DFT results

| Crystal | Symmetry | Functional | Enthalpy of formation [eV per atom] |
|---|---|---|---|
| CrHfS₂ | Cmcm | r²SCAN | -1.27 |